At the r2SCAN level, host O atom near the interface of a-HfO$_{2}$ on a-InGaZnO$_{4}$ (5.6 Å into the amorphous HfO2 from interface 2, total charge +1, reaction: among the atoms of O-H, a step that breaks O-H and forms Zn-O, Hf-O, Hf-H and O-H) (remark: one path at one site in one model; a more direct path may be much lower; only H's modes are counted; not checked against measurements) shows a ΔE$_{ZPE}$‡ (forward, H) of -0.140 eV, a ZPE correction to E$_{a}$,fwd with D in place of H of -0.099 eV, a ΔZPE of the reverse barrier with hydrogen of -0.131 eV, a change in reverse barrier height due to zero-point energy, D case of -0.093 eV, a ΔZPE of reaction for H of -0.008 eV and a change in reaction energy due to zero-point energy, deuterated of -0.006 eV.
According to r2SCAN, a regular O atom near the interface of amorphous SiO2 on amorphous InGaZnO4 (6.4 Å into the amorphous InGaZnO4 from interface 1, total charge +1, reaction: O-H → H on another O, sought towards the channel's middle) (remark: one path at one site in one model; the start is hardly a minimum; only H's modes are counted; not checked against measurements) has a ΔE$_{ZPE}$‡ (forward, H) of -0.108 eV, a ZPE correction to E$_{a}$,fwd with D in place of H of -0.077 eV, a ΔZPE of the reverse barrier with hydrogen of -0.143 eV, a change in reverse barrier height due to zero-point energy, D case of -0.101 eV, a ΔZPE of reaction for H of 0.034 eV and a change in reaction energy due to zero-point energy, deuterated of 0.024 eV.